Q: What does DFT (r2SCAN) give for Pt1 Y2 in Pnma?
A: The width of the spectral range with hyperbolic behavior is 0.00 eV, the C* is 13, the L* is 77, the a* value is -2, the b* is 12 and the minimum ħω_p over polarizations is 1.81 eV.

Q: What does DFT (r2SCAN) give for Ge1 Ir6 P2 in I4/mmm?
A: The width of the spectral range with hyperbolic behavior is 0.00 eV, the C* is 6, the L* is 69, the a* value is 5, the b* is -3 and the minimum ħω_p over polarizations is 7.36 eV.

Q: What does DFT (r2SCAN) give for Ca1 P1 Pt1 in P-6m2?
A: The width of the spectral range with hyperbolic behavior is 0.84 eV, the C* is 12, the L* is 79, the a* value is 0.00, the b* is 12 and the minimum ħω_p over polarizations is 2.30 eV.

Task: estimate the DFT (r2SCAN) result for CaInAl in P63mc.
Answer: width of the spectral range with hyperbolic behavior 0.00 eV, C* 5, L* 85, a* value 1, b* 5 and minimum ħω_p over polarizations 1.63 eV

Task: estimate the r2SCAN+rVV10 result for Hf1 S1 Sc2 Se3 in Amm2.
Answer: width of the spectral range with hyperbolic behavior 0.00 eV, C* 20, L* 47, a* value -4, b* -19 and minimum ħω_p over polarizations 3.50 eV

Task: estimate the DFT (r2SCAN) result for Mg6PdAl2 in P-62m.
Answer: width of the spectral range with hyperbolic behavior 0.00 eV, C* 1, L* 92, a* value 0.00, b* -1 and minimum ħω_p over polarizations 4.70 eV

Task: estimate the DFT (r2SCAN) result for As4 Cd1 Rh6 in P-6m2.
Answer: width of the spectral range with hyperbolic behavior 0.00 eV, C* 4, L* 74, a* value 2, b* -3 and minimum ħω_p over polarizations 2.32 eV

Task: estimate the DFT (r2SCAN) result for Mg6Pd in I4/mmm.
Answer: width of the spectral range with hyperbolic behavior 0.00 eV, C* 2, L* 95, a* value -1, b* 2 and minimum ħω_p over polarizations 6.89 eV

Q: What does DFT (r2SCAN) give for Ge3 Li1 Sr2 in Fmmm?
A: The width of the spectral range with hyperbolic behavior is 0.00 eV, the C* is 1, the L* is 69, the a* value is 1, the b* is -1 and the total solar absorptance of a smooth, flat surface is 61 %.

Q: What does DFT (r2SCAN) give for In2 Pd1 in Fm-3m?
A: The width of the spectral range with hyperbolic behavior is 0.00 eV, the C* is 16, the L* is 81, the a* value is 14, the b* is -7 and the minimum ħω_p over polarizations is 8.20 eV.

Task: estimate the DFT (r2SCAN) result for Ca1 P1 Pd3 in P4/nmm.
Answer: width of the spectral range with hyperbolic behavior 0.00 eV, C* 3, L* 77, a* value -3, b* 1 and minimum ħω_p over polarizations 3.35 eV

Task: estimate the DFT (r2SCAN) result for B1 Be1 W2 in Amm2.
Answer: width of the spectral range with hyperbolic behavior 0.00 eV, C* 2, L* 74, a* value 2, b* -1 and minimum ħω_p over polarizations 5.34 eV